First-principles data

- Ag3Zn4 [P63/m]: r²SCAN mean Bader charge (Ag) -0.25 e, mean Bader charge (Zn) 0.19 e
- PbNpF6 [Fm-3m]: r2SCAN+U mean Bader charge (Pb) 1.69 e, mean Bader charge (Np) 2.82 e, mean Bader charge (F) -0.75 e